Q: What does PBE give for monoclinic IrCoGeSi (space group P2_1) ((001) biaxial strain, ε = -1.5%)?
A: The energy relative to the unstrained cell is 4.275 meV/atom and the mean in-plane stress, positive in tension is -3.326 GPa.

Q: What does LDA give for cubic Sn4Ge3C (space group P-43m)?
A: The density of states at the Fermi level is 0.093 states/eV per atom.

Task: estimate the PBEsol result for BaSrTi2O6 (space group P4mm) (remark: without LO-TO splitting).
Answer: highest zone-center phonon 753 cm⁻¹

Task: estimate the MACE-MPA-0 (machine-learned potential) result for GaAlPSb (space group R3m) (remark: without LO-TO splitting).
Answer: highest zone-center phonon 373 cm⁻¹

Q: What does r2SCAN+rVV10 give for Cu3Au-type ScPt3?
A: The density of states within about 0.2 eV of the Fermi level is 0.655 states/eV per atom, the mean Fermi velocity is 4.080 10⁵ m/s, the shear modulus (Hill average) is 105.2 GPa, the Young's modulus (Hill average) is 273.4 GPa, the elastic constant C11 is 331.0 GPa and the elastic constant C12 is 175.7 GPa.

Q: What does PBE give for monoclinic Ge3Si3N8 (space group Pm) ((100) biaxial strain, ε = +1%)?
A: The mean in-plane stress, positive in tension is 3.523 GPa.

Q: What does PBE give for cubic In3Ge (space group Fm-3m) (remark: doubtful: the k-mesh, or the interpolation on it, may be too coarse)?
A: The density of states within about 0.2 eV of the Fermi level is 0.383 states/eV per atom and the mean Fermi velocity is 12.03 10⁵ m/s.

Task: estimate the PET-OMat-S (machine-learned potential) result for tetragonal Sc3In2N5 (space group I4/mmm) ((001) biaxial strain, ε = -3%).
Answer: lowest optical phonon at the zone centre (negative if imaginary) 84.93 cm⁻¹